DFT results

| Formula | Symmetry | System | Theory | Remark | Result | experiment |
|---|---|---|---|---|---|---|
| Cs2KMoF6 | Fm-3m | - | Hartree-Fock | - | frequency of the lowest Γ-point optical mode (negative values denote imaginary frequencies) 40.04 cm-1 | - |
| CsLuO2 | P63/mmc | - | DFT-HSE06 | - | calculated Eg^dir 4.399 eV | - |
| Si5C3 | I-42m | - | PBEsol on HSE06 bands with spin–orbit coupling | doubtful | hole mobility perpendicular to the c axis at room temperature 259.1 cm²/Vs; 300 K hole mobility along the crystallographic c axis 181.2 cm²/Vs; longitudinal hole mobility μh (along the stress, T = 300 K) 181.2 cm²/Vs; average μh normal to the stress axis at room temperature 259.1 cm²/Vs | - |
| Hg6S4SeTe | P3m1 | - | DFT-PBEsol | - | volume per atom 27.3 A^3/atom | - |
| Na2TiCl6 | P-3m1 | - | DFT-PBEsol | doubtful: two programs disagree under PBEsol | volume per atom 25.7 A^3/atom | - |
| NiAuAg2 | R3m | - | DFT-PBEsol | without LO-TO splitting | ω_max(Γ) 237 cm-1 | - |
| Al8P5Sb3 | Pm | biaxially strained by +1.5% in the (010) plane | DFT-HSE06 | without LO-TO splitting | ω_max(Γ) 442 cm-1 | - |
| GaAl3PAs3 | Cm | biaxially strained by -0.5% in the (010) plane | DFT-HSE06 | - | calculated Eg^dir 2.450 eV | - |
| Nb2B | R3m | - | MACE-MPA-0 (machine-learned potential) | - | volume per atom 14.5 A^3/atom | - |
| KAgF6 | R-3m | - | r2SCAN+D4 | - | volume per atom 14.6 A^3/atom | - |
| Ca3PbS4 | P4/mmm | at 6 GPa | DFT-PBEsol | doubtful: two programs disagree under PBEsol | ε∞ (isotropic average) 8.897; mean long-wavelength refractive index 2.983 | - |
| MnZnSi | I4/mmm | - | PBEsol+SOC | doubtful | magnetic moment per atom 0.13 μ_B/atom | - |
| Al3P2As | C222 | - | TASK | - | me* 0.30 m_0 | - |
| B2 NiAl | Pm-3m | - | DFT-r2SCAN | - | compression modulus 178 GPa | bulk modulus 166 GPa |
| Ba3NbSn2O9 | P-3m1 | - | DFT-r2SCAN | without LO-TO splitting | ω_max(Γ) 638 cm-1 | - |
| Ca3MgCu2 | P4/mmm | biaxially strained by +0.5% in the (100) plane | DFT (LDA) | - | volume per atom 23.1 A^3/atom | - |